According to r2SCAN meta-GGA, boron trapped by the ruthenium vacancy in Ru2Al3 [I4/mmm, #139] (B next to 4 Ru and 1 Al, one Al atom moved from its own site to a site of Ru) has a d_min(B-Ru) of 2.13 Å, a d_min(B-Al) of 2.21 Å and an off-center displacement of B from the vacancy at the nearest ideal Al site of 0.71 Å.